Simulation summary

compound	space group	case	functional	remark	surface energy [J/m^2]	experiment
MgO	Fm-3m	(110) surface, 16.4 Å film	rigid-ion Morse (force field)	-	2.02	MgO (Fm-3m): mean surface energy 1.2 J/m² (approximate)
tantalum monophosphide (TaP)	P-6m2	(11-20)-oriented surface, 6.6 Å thick film	DFT (PBEsol)	-	2.82	-
wurtzite cadmium(II) telluride	P63mc	(10-10)-oriented surface, 15.9 Å thick film	DFT (PBEsol)	-	0.24	-
Ni2GeSi	P21	(100) surface, 4.6 Å film	SevenNet-0 (machine-learned potential)	-	0.48	-
CdHgSSe	R3m	(11-20)-oriented surface, 6.5 Å thick film	PET-OMAD-S (machine-learned potential)	-	0.31	-
ZrGeSi	F222	(110) surface, 6.6 Å film	DFT (PBE)	doubtful: it includes the strain energy of another functional's geometry	1.79	-
scandium orthotantalate (ScTaO4)	P-1	(010)-oriented surface, 10.2 Å thick film	DFT (PBEsol)	-	1.93	-
Ag2CuSn	Pmmn	(100)-oriented surface, 7.1 Å thick film	DFT (PBEsol)	doubtful: it includes the strain energy of another functional's geometry	0.92	-
InGaAlSb3	Imm2	(100)-oriented surface, 4.4 Å thick film	DFT (PBEsol)	-	0.46	-
Nb2AsP	Imm2	(010)-oriented surface, 6.8 Å thick film	DFT (PBE)	doubtful: it includes the strain energy of another functional's geometry	2.42	-
In3Al2NAs4	R3m	(010)-oriented surface, 8.1 Å thick film	PBE+D4	doubtful: it includes the strain energy of another functional's geometry	0.64	-
K2SnTe3	Cmce	(001)-oriented surface, 8.8 Å thick film	MACE-MPA-0 (machine-learned potential)	-	0.13	-
gamma-molybdenum monocarbide	-	(11-20)-oriented surface, 7.2 Å thick film	DFT (PBEsol)	-	3.75	-
FeNiSi2	P21	(100)-oriented surface, 4.5 Å thick film	DFT (PBE)	doubtful	1.56	-
rutile vanadium(IV) oxide	-	(100)-oriented surface, 4.5 Å thick film	vdW-DF2	doubtful: it includes the strain energy of another functional's geometry	0.86	-
C40 vanadium disilicide	P6222	(0001)-oriented surface, 6.3 Å thick film	DFT-LDA	doubtful: it includes the strain energy of another functional's geometry	2.55	-